compound  symmetry  case  theory  remark  result
α-Al2O3  R-3c  interstitial N, in its lowest form at each charge  HSE06  the same atoms are lower as another defect; a doubtful state; not checked against measurements  shift of the defect formation energy on -1.5% hydrostatic volume change, q = -3, Fermi level pinned at the valence band maximum 438 meV; shift of the defect formation energy on +1.5% hydrostatic volume change, q = -3, Fermi level pinned at the valence band maximum -441 meV; change in defect formation energy at -2% biaxial strain in the (001) plane for charge state -3, with the Fermi level at the VBM 839 meV; change in defect formation energy at +2% biaxial strain in the (001) plane for charge state -3, with the Fermi level at the VBM -1496 meV; change in defect formation energy at -1% strain under uniaxial stress along [100] for charge state -3, most favorable orientation, Fermi level at the VBM 111 meV; change in defect formation energy at +1% strain under uniaxial stress along [100] for charge state -3, most favorable orientation, Fermi level at the VBM -295 meV
monoclinic InGaZnO<sub>4</sub>  P2/m, no. 10  tungsten at the indium position adjacent to zinc on the gallium site (W<sub>In</sub>–Zn<sub>Ga</sub>), cation-ordered structure, lowest-energy configuration for each charge state  HSE06  the supercell may bias an open shell's anisotropy; not checked against measurements  hydrostatic strain-induced shift in formation energy for charge state q = 0 at ΔV/V = -1.5% 9 meV; change in defect formation energy at -2% biaxial strain in the (001) plane for charge state 0 -6 meV; formation energy relative to the unstrained crystal at -1% strain under [100] uniaxial stress, defect charge 0 6 meV; formation energy relative to the unstrained crystal at +1% strain under [100] uniaxial stress, defect charge 0 -3 meV
4H-SiC  P63mc  Mo on Si's site, in its lowest form at each charge  HSE06  not checked against measurements  shift of the defect formation energy on -1.5% hydrostatic volume change, q = +1, Fermi level pinned at the valence band maximum 128 meV; shift of the defect formation energy on +1.5% hydrostatic volume change, q = +1, Fermi level pinned at the valence band maximum -124 meV; change in defect formation energy at -2% biaxial strain in the (001) plane for charge state +1, with the Fermi level at the VBM 450 meV; change in defect formation energy at +2% biaxial strain in the (001) plane for charge state +1, with the Fermi level at the VBM -293 meV; change in defect formation energy at -1% strain under uniaxial stress along [100] for charge state +1, most favorable orientation, Fermi level at the VBM 124 meV; change in defect formation energy at +1% strain under uniaxial stress along [100] for charge state +1, most favorable orientation, Fermi level at the VBM -51 meV
wurtzite AlN  P63mc  Ge on Al's site next to a vacancy of N, in its lowest form at each charge  HSE06  not checked against measurements  shift of the defect formation energy on -1.5% hydrostatic volume change, q = +2, Fermi level pinned at the valence band maximum 34 meV; shift of the defect formation energy on +1.5% hydrostatic volume change, q = +2, Fermi level pinned at the valence band maximum -43 meV; change in defect formation energy at -2% biaxial strain in the (001) plane for charge state +2, with the Fermi level at the VBM -341 meV; change in defect formation energy at +2% biaxial strain in the (001) plane for charge state +2, with the Fermi level at the VBM 258 meV; change in defect formation energy at -1% strain under uniaxial stress along [100] for charge state +2, most favorable orientation, Fermi level at the VBM -74 meV; change in defect formation energy at +1% strain under uniaxial stress along [100] for charge state +2, most favorable orientation, Fermi level at the VBM 41 meV
tetragonal HfSiO<sub>4</sub>  I4<sub>1</sub>/amd, no. 141  phosphorus at the silicon position adjacent to hydrogen at an interstitial site (P<sub>Si</sub>–H<sub>i</sub>), lowest-energy structure taken separately for each charge  HSE06  the pair may not be bound; not checked against measurements  shift of the defect formation energy on -1.5% hydrostatic volume change, q = +2, Fermi level pinned at the valence band maximum 28 meV; shift of the defect formation energy on +1.5% hydrostatic volume change, q = +2, Fermi level pinned at the valence band maximum -28 meV; change in defect formation energy at -2% biaxial strain in the (001) plane for charge state +2, with the Fermi level at the VBM 102 meV; change in defect formation energy at +2% biaxial strain in the (001) plane for charge state +2, with the Fermi level at the VBM -111 meV; change in defect formation energy at -1% strain under uniaxial stress along [100] for charge state +2, most favorable orientation, Fermi level at the VBM -5 meV; change in defect formation energy at +1% strain under uniaxial stress along [100] for charge state +2, most favorable orientation, Fermi level at the VBM -61 meV
cubic diamond (C)  -  substitutional technetium (Tc<sub>C</sub>), lowest-energy structure taken separately for each charge  HSE06  -  hydrostatic strain-induced shift in formation energy for charge state q = 0 at ΔV/V = -1.5% 580 meV; hydrostatic strain-induced shift in formation energy for charge state q = 0 at ΔV/V = +1.5% -565 meV; change in defect formation energy at -2% biaxial strain in the (001) plane, most favorable orientation, charge state 0 1244 meV; change in defect formation energy at +2% biaxial strain in the (001) plane, most favorable orientation, charge state 0 -1385 meV; E<sub>form</sub>(ε = -1%) − E<sub>form</sub>(ε = 0), uniaxial σ ∥ [110], q = 0, lowest-energy orientation 302 meV; E<sub>form</sub>(ε = +1%) − E<sub>form</sub>(ε = 0), uniaxial σ ∥ [110], q = 0, lowest-energy orientation -345 meV
monoclinic Ga<sub>2</sub>O<sub>3</sub>  -  vacancy on the oxygen sublattice adjacent to a vacancy on the oxygen sublattice (V<sub>O</sub>–V<sub>O</sub>), lowest-energy structure taken separately for each charge  HSE06  not checked against measurements  shift of the defect formation energy on -1.5% hydrostatic volume change, q = +2, Fermi level pinned at the valence band maximum -6 meV; shift of the defect formation energy on +1.5% hydrostatic volume change, q = +2, Fermi level pinned at the valence band maximum -10 meV; change in defect formation energy at -2% biaxial strain in the (001) plane for charge state +2, with the Fermi level at the VBM -203 meV; change in defect formation energy at +2% biaxial strain in the (001) plane for charge state +2, with the Fermi level at the VBM 287 meV; formation energy relative to the unstrained crystal at -1% strain under [100] uniaxial stress, charge +2, Fermi energy at the valence band edge 12 meV; formation energy relative to the unstrained crystal at +1% strain under [100] uniaxial stress, charge +2, Fermi energy at the valence band edge -21 meV
m-HfO<sub>2</sub>  -  silver at the hafnium position (Ag<sub>Hf</sub>), lowest-energy structure taken separately for each charge  HSE06  not checked against measurements  shift of the defect formation energy on -1.5% hydrostatic volume change, q = -1, Fermi level pinned at the valence band maximum 65 meV; shift of the defect formation energy on +1.5% hydrostatic volume change, q = -1, Fermi level pinned at the valence band maximum -77 meV; change in defect formation energy at -2% biaxial strain in the (001) plane for charge state -1, with the Fermi level at the VBM 335 meV; change in defect formation energy at +2% biaxial strain in the (001) plane for charge state -1, with the Fermi level at the VBM -269 meV; formation energy relative to the unstrained crystal at -1% strain under [100] uniaxial stress, charge -1, Fermi energy at the valence band edge 22 meV; formation energy relative to the unstrained crystal at +1% strain under [100] uniaxial stress, charge -1, Fermi energy at the valence band edge -34 meV